4H-SiC, H_C, polytype 4H, site C(k), defect charge +1, H off-site after relaxation, free-carrier scattering excluded, 1E20 defects/cm3 | HSE06 (partly with r²SCAN force constants) + T-matrix and Boltzmann transport (remark: the same calculation in r2SCAN missed its lab check on dopants that give free carriers; from a small supercell, whose images affect the defect strongly; rough, as an atom is too loosely held to be harmonic) | avg. phonon-defect scattering rate (ΔM only, f = 2 THz) 0.010 ns⁻¹ | avg. phonon-defect scattering rate (ΔM only, f = 3 THz) 0.052 ns⁻¹ | avg. phonon-defect scattering rate (ΔM only, f = 4 THz) 0.16 ns⁻¹ | avg. phonon-defect scattering rate (ΔM only, f = 6 THz) 0.80 ns⁻¹ | avg. phonon-defect scattering rate (ΔM only, f = 8 THz) 2.7 ns⁻¹ | avg. phonon-defect scattering rate (ΔM only, f = 12 THz) 6.2 ns⁻¹